Calculated properties

TaW2 (P21/m); AM05; average DOS within approximately ±0.4 eV of the Fermi level: 0.473 states/eV per atom
ScMnRh2 (Fm-3m), Au substituting for Rh, 1 in 16; PBEsol+DMFT; max. long-lived d moment (PM state): 4.021 Bohr magnetons; maximum short-time (τ = 0) d-shell moment: 4.114 Bohr magnetons